GGA-PBE predicts that a substitutional Cl impurity at the S site (next to 2 Cd and 2 Hg) in Cd$_{2}$HgS$_{3}$ (Cm, No. 8) (1 in 15) has a ΔE$_{sub}$ of 0.0 eV. PBE0 predicts that a ScInN$_{2}$(110) slab (P4/mmm, No. 123) (11.4 Å film) (remark: doubtful: the step to a band edge, which was taken from another method's bands, may not hold here) has a VBM depth below vacuum of 4.5 eV.